[r²SCAN] InAlGe2 (P4/mmm): E_form = 0.28 eV/atom
[PBEsol] Ir₄LaSr (F-43m): E_form = -0.46 eV/atom
[LDA] K₃LuO₈Ta₂ (P-3m1) (remark: doubtful: it includes the strain energy of another functional's geometry): E_form = -2.94 eV/atom
[HSE06] Hf3ZrC2N2 (Pmm2) (remark: doubtful: it includes the strain energy of another functional's geometry): E_form = -1.49 eV/atom